According to r2SCAN+rVV10, C<sub>12</sub>H<sub>24</sub>INaO<sub>6</sub> (R-3, #148) has an electron effective mass m* of 1.10 m0.

At the r2SCAN level, GdVB<sub>4</sub> (Pbam, #55) shows a d<sub>NN</sub>(B–B) of 1.76 Å, a V–B nearest-neighbor distance of 2.29 Å and a Gd–B nearest-neighbor distance of 2.64 Å.